First-principles data

According to vdW-DF-C09, GaSbCl in P-3m1 has a calculated VBM–CBM gap of 0.00 eV. According to PBE, a sheet of SnSSe (+2% biaxial strain in its plane) has a CBM depth below vacuum of 5.15 eV. At the PBEsol+D3 level, Zn2InAl3O8 in Cm (remark: doubtful: it includes the strain energy of another functional's geometry) shows a formation enthalpy of -2.36 eV per atom. According to PBEsol, willemite-II Si3N4 in I-43d ((001) biaxial strain, ε∥ = +3%, ε⊥ = 0) has a calculated VBM–CBM gap of 3.72 eV. In experiments on unstrained Si3N4 (amorphous), the band gap is 5.0 eV (298 K). At the PET-OMat-S (machine-learned potential) level, Fe6PtCo in P4/mmm (remark: without LO-TO splitting) shows a maximum zone-center phonon frequency (no LO-TO splitting) of 278 1/cm. According to MACE-MPA-0 (machine-learned potential), tetragonal BaO2 in I4/mmm has a lowest ω_opt(Γ) (< 0 if imaginary) of 160.5 1/cm. At the PBEsol level, MnNbO4 in Cmmm (at 15 GPa) shows a lattice parameter a of 6.350 Å, a lattice parameter b of 6.445 Å, a unit-cell edge length c of 2.883 Å, a density of 5.962 g/cm³, an average nearest-neighbor distance of 1.890 Å and a mean bond length between the Mn site and its 6 nearest neighbours of 1.879 Å. In the lab, MnNbO4 (rutile, P42/mnm) at ambient pressure shows a density of 5.02 g/cm³ (293 K, pycnometry). At the r2SCAN level, Pb2ZrSnO6 in P4/mmm shows an average electron effective mass of 0.30 m₀. At the MS2 level, ZrTiI8 in P2 shows an average electron effective mass of 2.82 m₀. At the r2SCAN level, InGa3Al2As6 in P3m1 (-0.5% biaxial strain in the (11-20) plane) shows a lattice parameter a of 4.034 Å, a unit-cell edge length c of 19.96 Å, a density of 4.866 g/cm³, an average nearest-neighbor distance of 2.463 Å, a shortest In–neighbor distance in the first coordination shell of 2.557 Å and a longest In–neighbour distance in the first coordination sphere of 2.626 Å. At the BLYP level, Li3SrGaTe4 in P-43m shows a cell volume per atom of 34.2 Å^3/atom. According to CHGNet 0.3.0 (machine-learned potential), CsCl-type MgY has a K0 of 47 GPa. Measurements on it find a bulk modulus of 42 GPa (Voigt average from measured stiffnesses). According to PBE+D4, GaP in R-3m has a calculated VBM–CBM gap of 0.82 eV. In experiments on GaP (phase not stated), the band gap is 2.26 eV (near room temperature). According to LDA, Pd2CoNiO4 in P2/m (-4.5% uniaxial deformation along [001], cell otherwise fixed) has a density of states within about 0.2 eV of the Fermi energy of 0.568 states/eV per atom, a near-EF spin polarization of 35.71 % and a maximum local spin moment of 0.426 μ_B. At the LDA level, PtPdFe2 in Pmmm shows a density of states within about 0.2 eV of the Fermi energy of 0.703 states/eV per atom, an average vF of 4.163 10⁵ m/s, a near-EF spin polarization of -48.67 % and a maximum local spin moment of 2.909 μ_B. According to r2SCAN, Ge6Sn2Se7Te in Pm (+3% (001) biaxial strain) has a cell volume per atom of 24.8 Å^3/atom.